First-principles data

crystal & system & method & remark & ΔRA relative to the clean boundary [fΩ m²] & RA [fΩ m²] & 1 − T̄ (T̄ = mean electron transmission probability) [%] & conductance per area from the Landauer formula [×10¹⁵ S/m²] \\
\hline
sulfur at the Σ3 (111) coherent twin boundary with a [1$\bar{1}$0] tilt axis in fcc rhodium & substituting for Rh, 5.33 solute atoms per nm² & r²SCAN + Landauer transport & this method missed its lab check on pure metals' clean boundaries; may not be converged & 0.39 & 0.463 & 50.7 & 1.094 \\
Mn at the (10-12)[1-210] symmetric tilt grain boundary in hcp Ru & substituting for Ru, 1.46 solute atoms per nm² & r²SCAN + Landauer transport & this method missed its lab check on pure metals' clean boundaries; what a magnetic solute adds depends strongly on the functional; the functionals differ on the solute's moment; may not be converged & -0.007 & 0.537 & 48.3 & 0.9009 \\